DFT results

SiBr$_2$Cl$_2$ adsorbed on C49 TiSi$_2$(021) with Si termination (a < c < b setting); rev-vdW-DF2; change in zero-point energy upon adsorption: 0.02 eV; q$_{Bader}$(ads): -0.04 e; ΔΦ (after minus before adsorption) at one adsorbate per 1.36 nm²: -0.04 eV; highest harmonic vibrational frequency of the adsorbate: 579 cm-1
gas-phase reaction Al(C2H5)2(CH3O) → Al(C2H5)2 + CH3O; a collision-limit estimate on PBE0-D3(BJ) with Lindemann falloff (remark: not checked against measurements); common logarithm of an upper bound to k in s⁻¹ at 300 °C, N$_2$ bath gas at 100 Pa: -22.5
the gas-phase dissociative ionization e⁻ + GeH2FCl → GeH2F⁺ + Cl + 2 e⁻; CCSD(T)//ωB97X-D3(BJ) (remark: not checked against measurements); reaction threshold energy from thermochemistry at 0 K: 12.44 eV
bare a-HfO$_2$, surface Hf atom (bonded to 7 O; 2.2 Å below the surface's top heavy atom; one of 2 alike); HSE06 ΔSCF on r2SCAN+rVV10 geometries (remark: its lab check passed, but had no case like this; one small patch, and a learned potential made the glass; its calibration, in a metal, may not carry over; less sure for a transition metal in a compound); Hf 4f7/2 BE (vs. E$_{vac}$, one-point calibration to experiment): 22.03 eV